According to r2SCAN, Ni₂La₂Ca [R3̄m] has a net magnetization of 0.09 Bohr magnetons per atom.
At the r²SCAN+D3 level, AuHgSCl [Pbcm] shows a net magnetization of 0.00 Bohr magnetons per atom.
According to r2SCAN, Bi₅Ni₅Th₆Sb₃ [P1] has a net magnetization of 0.00 Bohr magnetons per atom.
According to r2SCAN, Ni₂Mo₂ZrB₄ [Immm] has a net magnetization of 0.00 Bohr magnetons per atom.
According to r²SCAN+rVV10, Li2CO3 [C2] has a net magnetization of 0.00 Bohr magnetons per atom.
At the PBE level, RuLuB₂ [Pnma] shows a net magnetization of 0.00 Bohr magnetons per atom.
At the r2SCAN level, U2Si [Pnma] shows a net magnetization of 0.00 Bohr magnetons per atom.
According to r²SCAN+rVV10, LiEuAs [P-6m2] has a net magnetization of 2.33 Bohr magnetons per atom.
According to r²SCAN+U, FeO₂ (iron dioxide) [C2/m] has a net magnetization of 0.00 Bohr magnetons per atom.
According to r²SCAN+U, GaIn₂FeO₆ [P6̄m2] has a net magnetization of 0.00 Bohr magnetons per atom.
At the r2SCAN level, Os₄MnVTi₂ [P4/mmm] shows a net magnetization of 0.49 Bohr magnetons per atom.
At the HSE06 level, Ag₂MgCs₂P₂ [C2/m] shows a net magnetization of 0.00 Bohr magnetons per atom.
At the PBE level, Nb₂SiTe₄ [P2₁/c] shows a net magnetization of 0.00 Bohr magnetons per atom.
At the r2SCAN level, Be5Al [F-43m] shows a net magnetization of 0.00 Bohr magnetons per atom.
At the r2SCAN level, Be₃Sc₃Ge₂Si [P6̄m2] shows a net magnetization of 0.00 Bohr magnetons per atom.
According to r2SCAN, YPd2Al [P63/mmc] has a net magnetization of 0.00 Bohr magnetons per atom.